Computed values

## tetragonal Hg4S2SeTe [I-42m]
OFR2 results
remark: doubtful: it includes the strain energy of another functional's geometry
heat of formation: -0.2 eV atom⁻¹

## tetragonal Sc2S [P4/nmm]
r2SCAN results
heat of formation: -1.4 eV atom⁻¹

## Re2SSeTe2 [P3m1]
r²SCAN+D3(BJ) results
heat of formation: 0.0 eV atom⁻¹

## rhombohedral BaSrPdAl [R3m]
r²SCAN+SOC results
heat of formation: -0.5 eV atom⁻¹

## Mg5Zn2O7 [I4/mmm]
r2SCAN results
heat of formation: -2.6 eV atom⁻¹

## tetragonal La4SnP [P4/mmm]
r2SCAN results
heat of formation: -0.8 eV atom⁻¹

## orthorhombic VMoN2 [Pnnm]
r2SCAN results
heat of formation: -0.9 eV atom⁻¹

## TiZrS3Se [Cm]
r²SCAN+D3(BJ) results
heat of formation: -1.6 eV atom⁻¹

## cubic Cs2KRhCl6 [Fm-3m]
r2SCAN results
heat of formation: -1.8 eV atom⁻¹

## In2Al2PAs3 [P3m1]
r2SCAN results
heat of formation: -0.5 eV atom⁻¹

## MoSi2-type Ti2Zn
r2SCAN results
heat of formation: -0.2 eV atom⁻¹

## orthorhombic AuAgSn [Imm2]
HSE06 results
remark: doubtful: it relaxed to a cell whose proportions differ from the given one's by over 8%
heat of formation: -0.1 eV atom⁻¹

## trigonal ZrSc2Al9 [P-3m1]
LDA results
heat of formation: -0.5 eV atom⁻¹

## tetragonal B2AlP2As [I-4m2]
PBEsol results
heat of formation: -0.2 eV atom⁻¹

## tetragonal Zr4GeSi [I422]
SG4 results
heat of formation: -0.9 eV atom⁻¹

## BeZnSi2Sb4 [I-4]
HSE06 results
heat of formation: 0.0 eV atom⁻¹